At the r2SCAN meta-GGA level, CaPbTc2O6 [Pmn21] shows an E_f of -1.95 eV atom⁻¹. At the r2SCAN+rVV10 level, Rb2AgFeCl6 [R-3m] shows a total magnetic moment per atom of 0.00 μB/atom. According to r2SCAN meta-GGA, BaNiN [Cmcm] has a mass per unit volume of 5.59 g cm⁻³, a decomposition energy (negative if stable) of 37 meV/atom, an atomization energy per atom of 4.38 eV atom⁻¹ and a density of states at the Fermi level of 0.25 per eV per atom. At the r2SCAN meta-GGA level, Rh2MnSi [Fm-3m] shows a decomposition energy (negative if stable) of -16 meV/atom and a density of states at the Fermi level of 0.27 per eV per atom. According to r2SCAN meta-GGA, Zr2Fe9Si8 [P6/mmm] has a total magnetic moment per atom of 0.00 μB/atom. According to RPBE against the same mixture, Ho4OsZn3 [Im-3m] (compare: mixture) has an E_RPBE(compound) − E_RPBE(competing-phase mixture) of 42 meV/atom. According to r2SCAN+U, LiNiO2 [C2] has a volume per atom of 8.4 Å3/atom. According to r2SCAN+U, IrVCl6 [R-3] has an E_f of -0.99 eV atom⁻¹.